We ran r2SCAN+rVV10 on Ba2MgPuS5 (No. 36) and found that its first-neighbor distance r(Mg–S) is 2.37 Å, its first-neighbor distance r(Pu–S) is 2.62 Å and its first-neighbor distance r(Ba–S) is 3.07 Å. When Y2NBrCl2 (No. 12) is calculated with r2SCAN+rVV10 shifted to the HSE06 gap, the principal refractive index at 589 nm (27° from a) is 2.02, the index of refraction along b at a wavelength of 589 nm is 2.04 and the principal refractive index at 589 nm (axis inclined 60° to c) is 2.07. We ran r2SCAN on GdOs2B2 (Fddd) and found that its G is 63.5 GPa, its E-modulus is 173 GPa, its Poisson's coefficient ν is 0.36, its calculated density is 12.6 g/cm^3, its bulk modulus of elasticity is 207 GPa and its universal elastic anisotropy (AU) is 1.0. We ran r2SCAN on ScRuIrIn (No. 47) and found that its Ru quadrupolar coupling constant CQ (absolute value) is 40.9 MHz, its frequency of the uppermost Ru NQR line is 11.8 MHz, its principal EFG component Vzz at the In site is 5.50 ×10²¹ V/m², its asymmetry parameter η of the In EFG tensor is 0.77, its In quadrupolar coupling constant CQ (absolute value) is 103 MHz and its frequency of the uppermost In NQR line is 16.3 MHz. When CaGdNi2P2 (No. 194) is calculated with r2SCAN, the unscreened plasma energy of the conduction electrons is 3.82 eV, the minimum principal-axis bare plasma energy ħω_p,min is 0.88 eV, the energy of the lowest plasmon mode is 16.13 eV, the total solar absorptance of an opaque surface is 51 %, the visible light transmittance of a 10 nm film is 37 % and the bandwidth of hyperbolic dispersion is 0.14 eV. We ran r2SCAN on Hf2InGa (No. 123) and found that its density of states at the Fermi energy including spin-orbit interaction is 0.56 per eV per atom. We ran r2SCAN on cubic palladium diselenide and found that its density of states at the Fermi level is 0.60 per eV per atom. When Ce6OsBr10 (P-1) is calculated with r2SCAN+U, the calculated band gap is 0.43 eV. We ran r2SCAN on Ca5PdAu4 (No. 123) and found that its Im ε_inter at ħω = 3 eV is 4.9 and its Im ε_inter at ħω = 5 eV is 5.4. When CaEu2AsCl3 (No. 123) is calculated with r2SCAN+rVV10, the volume per atom is 28.7 Å3/atom. We ran r2SCAN on NbW4Mo (C2/m) and found that its average QTAIM atomic volume of Nb is 13.4 Å³, its average QTAIM atomic volume of W is 17.0 Å³ and its average QTAIM atomic volume of Mo is 15.4 Å³. When SrIn (No. 63) is calculated with r2SCAN, the volume per atom is 35.4 Å3/atom.